Simulation summary

Calculations on cubic VTc (110) in Pm-3m (8.5 Å thick) with DFT (r2SCAN) yield a nearest-neighbor distance averaged over all atoms of 2.521 Å, an extent of the slab's atomic coordinates along the surface normal of 6.208 Å and a min. internuclear distance of 2.508 Å.
Calculations on tetragonal ordered Hf0.2Ti0.8C (110) in I4/m (9.8 Å thick) with DFT (r2SCAN) yield a nearest-neighbor distance averaged over all atoms of 2.057 Å, an extent of the slab's atomic coordinates along the surface normal of 8.830 Å and a min. internuclear distance of 1.926 Å.
With DFT (r2SCAN), we obtain for the (110) surface of MoRh4 in I4/m (4.3 Å film) a nearest-neighbor distance averaged over all atoms of 2.543 Å, an extent of the slab's atomic coordinates along the surface normal of 3.143 Å and a min. internuclear distance of 2.530 Å.
With DFT (r2SCAN), we obtain for tetragonal Sc2Cu2In (100) in P4/mbm (3.6 Å thick) a nearest-neighbor distance averaged over all atoms of 2.639 Å, an extent of the slab's atomic coordinates along the surface normal of 1.971 Å and a min. internuclear distance of 2.601 Å.